First-principles data

When Pd9 Ti2 Y1 [P4/mmm] is calculated with r2SCAN meta-GGA, the elastic modulus c11 is 256 GPa, the elastic modulus c12 is 131 GPa, the elastic modulus c13 is 132 GPa, the elastic modulus c33 is 253 GPa, the elastic modulus c44 is 96.8 GPa and the elastic modulus c66 is 101 GPa.

We ran r2SCAN meta-GGA on Co3 Ir5 [Cmmm] and found that its elastic modulus c11 is 426 GPa, its elastic modulus c12 is 216 GPa, its elastic modulus c13 is 213 GPa, its elastic modulus c22 is 427 GPa, its elastic modulus c23 is 194 GPa and its elastic modulus c33 is 429 GPa.

We ran r2SCAN meta-GGA on Ba2 N4 Rb1 Re1 [P2_1] and found that its elastic modulus c11 is 91.2 GPa, its elastic modulus c12 is 27.0 GPa, its elastic modulus c13 is 44.3 GPa, its elastic modulus c22 is 68.0 GPa, its elastic modulus c23 is 41.3 GPa and its elastic modulus c33 is 87.5 GPa.

We ran r2SCAN meta-GGA on Al3 Nd1 O8 Pb2 [Pn-3m] and found that its elastic modulus c11 is 150 GPa, its elastic modulus c12 is 85.5 GPa and its elastic modulus c44 is 66.1 GPa.

We ran r2SCAN meta-GGA on Al1 H6 Pr1 [R-3m] and found that its elastic modulus c11 is 145 GPa, its elastic modulus c12 is 28.8 GPa, its elastic modulus c13 is 18.3 GPa, its elastic modulus c33 is 248 GPa, its elastic modulus c44 is 33.7 GPa and its elastic modulus c14 is -1.4 GPa.

When Si1 Sn1 Te3 [P-31m] is calculated with r2SCAN+rVV10, the elastic modulus c11 is 62.8 GPa, the elastic modulus c12 is 25.8 GPa, the elastic modulus c13 is 11.3 GPa, the elastic modulus c33 is 31.0 GPa, the elastic modulus c44 is 8.0 GPa and the elastic modulus c15 is 4.7 GPa.

When C4 Ca3 Ir1 [C2/m] is calculated with r2SCAN meta-GGA, the elastic modulus c46 is 7.7 GPa.

We ran r2SCAN meta-GGA on Au1 Ba1 Zn1 [P-6m2] and found that its elastic modulus c11 is 69.0 GPa, its elastic modulus c12 is 51.1 GPa, its elastic modulus c13 is 30.2 GPa, its elastic modulus c33 is 48.6 GPa and its elastic modulus c44 is 10.9 GPa.

When C4 Er2 Mn1 [P-1] is calculated with r2SCAN meta-GGA, the elastic modulus c24 is -12.1 GPa, the elastic modulus c25 is 2.2 GPa, the elastic modulus c26 is -3.3 GPa, the elastic modulus c34 is -26.4 GPa, the elastic modulus c35 is -0.1 GPa and the elastic modulus c36 is -7.1 GPa.

We ran r2SCAN meta-GGA on Ba2 N3 P1 [P-1] and found that its elastic modulus c24 is -3.1 GPa, its elastic modulus c25 is 3.4 GPa, its elastic modulus c26 is 2.6 GPa, its elastic modulus c34 is 16.7 GPa, its elastic modulus c35 is -9.2 GPa and its elastic modulus c36 is -0.7 GPa.

When Al1 Si2 Zr2 [Immm] is calculated with r2SCAN meta-GGA, the elastic modulus c44 is 90.7 GPa, the elastic modulus c55 is 119 GPa and the elastic modulus c66 is 90.5 GPa.

When Ca1 In5 S8 [F-43m] is calculated with r2SCAN+rVV10, the elastic modulus c11 is 67.9 GPa, the elastic modulus c12 is 60.4 GPa and the elastic modulus c44 is 17.7 GPa.

When RhTaO4 [I41md] is calculated with r2SCAN meta-GGA, the elastic modulus c11 is 518 GPa, the elastic modulus c12 is 31.7 GPa, the elastic modulus c13 is 190 GPa, the elastic modulus c33 is 385 GPa, the elastic modulus c44 is 98.0 GPa and the elastic modulus c66 is 31.9 GPa.

We ran r2SCAN meta-GGA on Ti2ZnC [P63/mmc] and found that its elastic modulus c11 is 293 GPa, its elastic modulus c12 is 82.4 GPa, its elastic modulus c13 is 55.5 GPa, its elastic modulus c33 is 233 GPa and its elastic modulus c44 is 46.2 GPa.

When Ag1 F4 Mn1 [P2_1/c] is calculated with r2SCAN+U, the elastic modulus c46 is -5.9 GPa.

We ran r2SCAN meta-GGA on neodymium pyrosilicate (Nd2Si2O7) [P2_1/c] and found that its elastic modulus c46 is 18.5 GPa.